Simulation summary

HISS gives the (11-20) surface of PdNiAuIn2 [P3m1] (4.3 Å film) (remark: doubtful) a density of states within about 0.2 eV of the Fermi level of 0.399 states/eV per atom.